Simulation summary

Q: What does RPA@r2SCAN give for Co3Si3Ge [Cm] (remark: doubtful: the cell and its end members may not have kept one structure)?
A: The excess enthalpy over a mechanical mixture of C2/m Co3Ge4 and C2/m Co3Si4 is 2.837 meV atom⁻¹.

Task: estimate the hybrid DFT (HSE06) result for the neutral zinc vacancy (12-fold site) in CaZn2 intermetallic [P6_3/mmc] (36-atom cell, Zn-rich) (remark: doubtful: it includes the strain energy of another functional's geometry).
Answer: energy of formation 1.06 eV

Q: What does HLE16 give for iridium replacing germanium in α-quartz GeO2 (1 in 9)?
A: The total spin moment ms of the cell is 1.001 Bohr magnetons and the largest local spin magnetic moment μ_spin is 0.651 Bohr magnetons.

Q: What does DFT (PBEsol) give for B substituting for N (next to 2 Hf, 2 Ti and 2 V) in Hf2Ti3VN6 [Pm] (1 in 12)?
A: The mean density of states in a window of roughly ±0.4 eV centred on EF is 0.435 states/eV per atom, the total spin moment ms of the cell is 0.000 Bohr magnetons and the largest local spin magnetic moment μ_spin is 0.000 Bohr magnetons.

Task: estimate the DFT (PBEsol) result for In3Al2N4As [R3m].
Answer: bulk modulus K 123 GPa

Q: What does DD-r2SCANH give for K2SCl6 [Fm-3m]?
A: The computed band gap is 3.89 eV.

Q: What does DFT (PBEsol) give for a sheet of CuB2C8N8?
A: The ionization potential is 8.73 eV.

Task: estimate the hybrid DFT (HSE06) result for the CoI2O6 (100) surface [P2_1] (10.8 Å film).
Answer: largest local spin magnetic moment μ_spin 2.709 Bohr magnetons